A15 V3Au in Pm-3n, Sb substituting for Au, 25% Sb
functional: MS-B86bl
DOS near E_F (about ±0.4 eV): 1.150 states/eV per atom

Ta3Mo in P-1
functional: PBEsol
DOS near E_F (about ±0.4 eV): 1.035 states/eV per atom

Zr3AlO in Cmcm, neutral Zr vacancy (15-fold site), 30-atom cell
functional: r2SCAN+SOC
DOS near E_F (about ±0.4 eV): 0.609 states/eV per atom

Ag₃GeS₄ in I4̄2m, tetragonal, chlorine replacing sulfur (ClS), sublattice concentration 1/16
functional: PBEsol
DOS near E_F (about ±0.4 eV): 0.463 states/eV per atom

GeTiTe₃, iodine replacing tellurium (ITe) in a sheet, sublattice concentration 1/24
functional: optB86b-vdW
DOS near E_F (about ±0.4 eV): 0.754 states/eV per atom

intermetallic Mg₄Rh₂AuCu in R3̄m, rhombohedral, neutral gold vacancy defect (VAu), cell size N_atoms = 32
functional: HSE06
DOS near E_F (about ±0.4 eV): 0.309 states/eV per atom

Mg₁₅Si (magnesium silicide) in P6̄m2, hexagonal, neutral magnesium vacancy defect (VMg) (site 4 of 5), cell size N_atoms = 48
functional: OFR2
DOS near E_F (about ±0.4 eV): 0.397 states/eV per atom

Pt₃SnSSe₇ in P3m1, trigonal
functional: rVV10
DOS near E_F (about ±0.4 eV): 0.237 states/eV per atom

D022 tantalum trialuminide
functional: WC
DOS near E_F (about ±0.4 eV): 0.185 states/eV per atom

ZnOsF₆ (zinc osmium fluoride) in R3̄, rhombohedral
functional: PBEsol
DOS near E_F (about ±0.4 eV): 0.494 states/eV per atom
spin polarization P close to the Fermi level: -99.22 %
highest spin magnetic moment among all atomic sites: 1.151 μB

WOBr2I2 in C2/m, S substituting for Br, 16.7% S
functional: optB86b-vdW
DOS near E_F (about ±0.4 eV): 0.457 states/eV per atom

IrNiSe₄ (iridium nickel selenide) in C2/m, monoclinic, sulfur replacing selenium (SSe) (next to 2 Ir and 1 Ni), sublattice concentration 1/24
functional: HSE03
DOS near E_F (about ±0.4 eV): 0.322 states/eV per atom